- V4Bi3LaO16 in C222: DFT-r2SCAN mean Bader atomic volume of lanthanum 17.6 Å³, mean Bader atomic volume of bismuth 16.3 Å³, mean Bader atomic volume of vanadium 7.6 Å³, mean Bader atomic volume of oxygen 15.8 Å³